{"formula": "Br2ClLu", "sg": "C2/m", "xc": "r2SCAN with spin–orbit coupling", "valence-band spin splitting [meV]": 0.00, "linear-in-k valence-band spin-splitting parameter [eV Å]": 0.00, "CB spin splitting [meV]": 0.00, "spin-splitting coefficient α for conduction electrons [eV Å]": 0.00}
{"formula": "zirconium indium antimonide (Zr12In3Sb)", "sg": "Pmmm", "xc": "r²SCAN", "resistivity–mean free path product along the worst axis [×10⁻¹⁶ Ω m²]": 23.7, "current spin polarization [%]": 10}
{"formula": "Bi4O13Si3Sr", "sg": "P63", "xc": "r²SCAN", "energy above the convex hull [meV per atom]": 7, "cohesion energy [eV atom⁻¹]": 5.24, "ρ_calc [g cm⁻³]": 6.90, "formation energy E_f calculated with spin–orbit coupling (SOC) [eV atom⁻¹]": -2.197}
{"formula": "C14H14F2N2NiO10S2", "sg": "P-1", "xc": "r2SCAN+rVV10", "magnetic polarization J [T]": 0.054}
{"formula": "CsMoRbS2Se", "sg": "C2/m", "xc": "r2SCAN+rVV10", "m*_DOS (electrons) [m_0]": 5.3, "CB effective density of states at room temperature [cm^-3]": 3.1e+20, "spacing of the two lowest conduction bands in the spin channel of the CBM [eV]": 0.00, "hole effective mass [m_0]": 3.5, "m*_DOS,h [m_0]": 3.9, "NV (300 K) [cm^-3]": 1.9e+20}
{"formula": "CaAgAl4", "sg": "Cmcm", "xc": "r²SCAN", "silver 4d occupation number per atom": 9.7, "occupied Ag 4d band center relative to the Fermi level [eV]": -6.49, "aluminum 3p occupation number per atom": 2.4, "occupied Al 3p band center relative to the Fermi level [eV]": -3.33}
{"formula": "Br2Mn2Se", "sg": "R-3m", "xc": "r2SCAN+rVV10 shifted to the HSE06 gap", "lowest photon energy with direct absorption coefficient α_dir ≥ 1 μm⁻¹ [eV]": 3.87, "calculated onset–gap separation (E_onset − E_gap) [eV]": 0.53, "lowest photon energy with direct absorption coefficient α_dir ≥ 10 μm⁻¹ [eV]": 3.90, "coefficient of direct absorption for 589 nm light [per μm]": 0.00, "photovoltaic efficiency limit of a 0.5 μm film from direct optical transitions [%]": 0.1}
{"formula": "BiC2Hf4Se", "sg": "P-6m2", "xc": "r²SCAN", "average Hf Bader charge [e]": 1.73, "average C Bader charge [e]": -2.31, "average Bi Bader charge [e]": -0.98, "average Se Bader charge [e]": -1.32}
{"formula": "(NH4)2Cd3(SO4)3(OH)2·2H2O", "sg": "Cmc21", "xc": "r2SCAN+rVV10 shifted to the HSE06 gap", "refractive index along the a axis at 589 nm": 1.64, "refractive index along the b axis at 589 nm": 1.63, "refractive index for 589 nm light polarised parallel to the c-axis": 1.63}
{"formula": "intermetallic Sc5PtAu2", "sg": "Pbam", "xc": "r²SCAN", "interband ε2 at 0.5 eV": 54, "interband ε2 at 0.75 eV": 43, "interband ε2 at 1 eV": 31, "interband ε2 at 1.25 eV": 26, "interband ε2 at 1.5 eV": 24, "interband ε2 at 2 eV": 15}
{"formula": "intermetallic Sc8Ag2Al", "sg": "C2/m", "xc": "r²SCAN", "scandium 3d occupation number per atom": 1.9, "occupied Sc 3d band center relative to the Fermi level [eV]": -1.00, "silver 4d occupation number per atom": 9.7, "occupied Ag 4d band center relative to the Fermi level [eV]": -5.27, "aluminum 3p occupation number per atom": 2.9, "occupied Al 3p band center relative to the Fermi level [eV]": -1.81}
{"formula": "SrFeOSe", "sg": "Pnma", "xc": "r²SCAN", "energy above the convex hull [meV per atom]": 77, "cohesion energy [eV atom⁻¹]": 4.79, "ρ_calc [g cm⁻³]": 4.75}
{"formula": "RbI3", "sg": "Pnma", "xc": "HSE", "calculated minimum direct energy gap [eV]": 2.69, "calculated band gap with SOC [eV]": 2.39, "calculated direct gap Eg,dir with spin-orbit coupling included [eV]": 2.42}
{"formula": "intermetallic La2RhIn8", "sg": "P4/mmm", "xc": "r²SCAN", "remark": "metallic, and in good metals electrons carry most of the heat", "electronic thermal conductivity κe at room temperature estimated using the Wiedemann-Franz law [W/(m K)]": 35, "ratio of bulk to shear moduli (K/G)": 1.76, "longitudinal sound velocity [km/s]": 3.84, "transverse acoustic velocity [km/s]": 2.18, "average sound velocity [km/s]": 2.42, "Debye temp. [K]": 246, "minimum lattice thermal conductivity κ_min [W/(m K)]": 0.53}
{"formula": "intermetallic SrBi", "sg": "P63/mmc", "xc": "r2SCAN+rVV10", "shear modulus of elasticity [GPa]": 18.0, "modulus of elasticity [GPa]": 45.9, "Poisson ratio": 0.27, "ρ_calc [g cm⁻³]": 6.30, "modulus of hydrostatic compression [GPa]": 33.6, "universal elastic anisotropy index": 0.52}
{"formula": "intermetallic V3Rh3Ir2", "sg": "Immm", "xc": "r²SCAN", "D(EF) with spin-orbit interaction [per eV per atom]": 0.81, "cohesive energy including spin-orbit coupling [eV atom⁻¹]": 5.73}